In2AlGaZn2O8 [R3m]
functional: PBE
bulk modulus K: 159 GPa

Ni-Cu-Al compound Ni2Cu3Al5 [No. 123]
functional: PBE
bulk modulus K: 136 GPa

Ga4AlP2As3 [No. 8]
functional: GFN1-xTB (tight binding)
bulk modulus K: 60 GPa

magnesium zirconium titanium oxide MgZrTiO5 [No. 38]
functional: PBEsol
bulk modulus K: 159 GPa

Au-Cu-Sn compound AuCu2Sn3 [No. 8]
functional: PET-OMat-S (machine-learned potential)
bulk modulus K: 72 GPa

indium aluminum oxide InAlO3 [No. 161]
functional: SevenNet-l3i5 (machine-learned potential)
bulk modulus K: 167 GPa

Pb6SeS5 [No. 12]
functional: PBE
bulk modulus K: 52 GPa

Ta-W-Mo compound Ta2WMo2 [No. 12]
functional: PET-MAD-S 1.6 (machine-learned potential)
bulk modulus K: 184 GPa

Ba3ZrSn2O9 [P-3m1]
functional: rigid-ion Morse (force field)
bulk modulus K: 161 GPa

Zr6C5N [No. 162]
functional: PBEsol
bulk modulus K: 237 GPa

titanium tantalum carbide TiTaC [No. 74]
functional: PBEsol
bulk modulus K: 199 GPa

mercury indium gallium selenide Hg2InGa3Se8 [No. 5]
functional: PET-OMat-S (machine-learned potential)
bulk modulus K: 29 GPa

cadmium magnesium zinc selenide CdMgZn2Se4 [No. 111]
functional: WC
bulk modulus K: 55 GPa

SnSi5Ge3C3 [No. 8]
functional: PET-OMat-S (machine-learned potential)
bulk modulus K: 105 GPa

Ca-La compound CaLa5 [No. 12]
functional: PET-OMat-S (machine-learned potential)
bulk modulus K: 22 GPa

tantalum niobium carbide TaNbC2 [No. 187]
functional: PBEsol
bulk modulus K: 299 GPa